Computed values

Formula  Space group  Method  Static dielectric constant κ  experimental value
MnVO3  Cc  r2SCAN+U, with HSE06's ε∞  32.8  -
CoSnTa2O8  Immm  r2SCAN+U, with HSE06's ε∞  47.6  -
hafnium(IV) oxide  C2/m  DFT-r2SCAN  21.8  HfO2 (phase not stated): static permittivity 25 (gate dielectric)
ZrO(SeO3)  Pnma  r2SCAN+D4  12.9  -
NaAu3Ga4S8  P2  r2SCANh  8.8  -
WMoS8  P1  r2SCAN+rVV10  7.1  -
SnGe3Se4  R3  B3LYP  16.0  -
Sr8Be2GeSi5B4O28  P1  DFT-r2SCAN  7.9  -